PdGaGe (F-43m, #216) / r2SCAN / interband ε2 (0.5 eV): 24 / interband ε2 (0.75 eV): 14 / interband ε2 (1 eV): 13 / interband ε2 (1.25 eV): 15 / interband ε2 (1.5 eV): 15 / interband ε2 (2 eV): 19
NdCuGa3 (I4mm, #107) / r2SCAN / interband ε2 (3 eV): 17 / interband ε2 (5 eV): 8.2
La5PtIn2 (Pbam, #55) / r2SCAN / interband ε2 (0.5 eV): 76 / interband ε2 (0.75 eV): 52 / interband ε2 (1 eV): 36 / interband ε2 (1.25 eV): 28 / interband ε2 (1.5 eV): 22 / interband ε2 (2 eV): 17
Ag2Au5Al (Pbam, #55) / r2SCAN / interband ε2 (0.5 eV): 148 / interband ε2 (0.75 eV): 55 / interband ε2 (1 eV): 29 / interband ε2 (1.25 eV): 15 / interband ε2 (1.5 eV): 11 / interband ε2 (2 eV): 9.0